Computed values

When Cl occupying the oxygen site in a-InGaZnO$_{4}$ (at an O site originally bonded to Zn at 1.96 Å, In at 2.03 Å, In at 2.08 Å, Fermi level at the conduction band minimum, against ½Cl2 and ½O2) is calculated with DFT-HSE06 (remark: a learned potential made the glass; not checked against measurements; one site in one model), the defect formation energy E^f[X^q] for q = +1 is 1.40 eV.
We ran r²SCAN ΔSCF on r²SCAN+rVV10 geometries on an O atom (in a molecule with no bond to the surface; bonded to H and C; accepting an H bond from O, donating an H bond to O) of intact adsorbed acetylacetone (enol) on (101) surface of α-cristobalite SiO$_{2}$ with a single-silanol density of 4.9 nm⁻² (coverage 0.61 per nm²) (remark: not checked against measurements) and found that its core-level O 1s binding-energy shift (relative to O bonded to H and C in gaseous Hacac) is 0.54 eV, its initial-state part of the O 1s shift (relative to O bonded to H and C in gaseous Hacac) is 1.25 eV and its final-state (screening) part of the O 1s shift (relative to O bonded to H and C in gaseous Hacac) is -0.71 eV.